{"formula": "Cs2NiBr5", "sg": "I4mm", "case": "(100) surface, 15.0 Å thick film", "xc": "PBEsol", "ionization potential [eV]": 5.79}
{"formula": "RbHgBr3", "sg": "C2/m", "case": "(110) surface, 8.3 Å thick film", "xc": "PBEsol", "ionization potential [eV]": 6.62}
{"formula": "ZrSnS4", "sg": "Imma", "case": "(110) surface, 10.3 Å thick film", "xc": "PBEsol", "ionization potential [eV]": 6.20}
{"formula": "Cs4CrTe4", "sg": "I-42m", "case": "(110) surface, 5.3 Å thick film", "xc": "r²SCAN", "ionization potential [eV]": 3.58}